Calculated properties

According to PBEsol+DMFT, monoclinic LuCo (P21/m) has a largest long-lived d-shell local moment in the paramagnetic state of 0.230 Bohr magnetons, a max. d-shell μ_inst of 1.442 Bohr magnetons and a quasiparticle mass enhancement factor m*/mb of 1.408.

At the PBEsol+DMFT level, Mn3GaN (P4/mmm) (remark: not the ground state) shows a largest long-lived d-shell local moment in the paramagnetic state of 1.344 Bohr magnetons, a max. d-shell μ_inst of 2.355 Bohr magnetons and a quasiparticle mass enhancement factor m*/mb of 3.268.

According to PBEsol+DMFT, V2TaSn (Cmcm) has a largest long-lived d-shell local moment in the paramagnetic state of 0.398 Bohr magnetons, a max. d-shell μ_inst of 1.943 Bohr magnetons and a quasiparticle mass enhancement factor m*/mb of 1.458.

According to PBEsol+DMFT, trigonal BaMnWO6 (P312) has a largest long-lived d-shell local moment in the paramagnetic state of 2.944 Bohr magnetons and a max. d-shell μ_inst of 3.148 Bohr magnetons.

At the PBEsol+DMFT level, trigonal Pt7Ni2 (P-31m) (at 2.5 GPa) shows a largest long-lived d-shell local moment in the paramagnetic state of 0.531 Bohr magnetons, a max. d-shell μ_inst of 1.060 Bohr magnetons and a quasiparticle mass enhancement factor m*/mb of 1.560.

At the PBEsol+DMFT level, hexagonal NbCoSi (P-62m) shows a largest long-lived d-shell local moment in the paramagnetic state of 0.234 Bohr magnetons, a max. d-shell μ_inst of 1.731 Bohr magnetons and a quasiparticle mass enhancement factor m*/mb of 1.331.

At the PBEsol+DMFT level, tetragonal LiSr2CuO4 (P4/mmm) shows a largest long-lived d-shell local moment in the paramagnetic state of 0.011 Bohr magnetons and a max. d-shell μ_inst of 0.809 Bohr magnetons.

At the PBEsol+DMFT level, hexagonal TaRu3 (P63/mmc) shows a largest long-lived d-shell local moment in the paramagnetic state of 0.133 Bohr magnetons, a max. d-shell μ_inst of 1.537 Bohr magnetons and a quasiparticle mass enhancement factor m*/mb of 1.165.